Within DFT (PBEsol), Ba4Sr2AlGaO2 [I4/mmm] (remark: doubtful: the cell and its end members may not have kept one structure) is found to have an E_mix (ref. Ba2SrAlO and Ba2SrGaO, both P4/mmm) of 0.204 meV per atom.